MgO (space group Fm-3m), N on O's site, charge +2, spin 1/2, about C2v symmetry, nucleus: Mg with 5 O at 1.93 to 2.16 Å and 1 N at 1.98 Å, 1.98 Å from the atom with the most spin, mean of 2 alike by r2SCAN on HSE06 geometries (remark: this charge is never the stable one; the isotropic part lacks core polarization) -> isotropic ²⁵Mg hyperfine coupling a 2.18 MHz, axial ²⁵Mg hyperfine coupling b (A∥ = a + 2b) -0.27 MHz